First-principles data

| Formula | Case | Theory | Remark | Minimum Ta–S distance between central atom and ligand [Å] | Longest center-to-ligand Ta–S distance [Å] | Minimum S-Ta-S angle [degrees] | Largest angle subtended at Ta by two S atoms [degrees] |
|---|---|---|---|---|---|---|---|
| gaseous Ta(SH)4⁻ | singlet, anion of: tetrakis(sulfanyl)tantalum | ωB97X-D3(BJ) | a ground state's spin is unsure | 2.374 | 2.394 | 90 | 119 |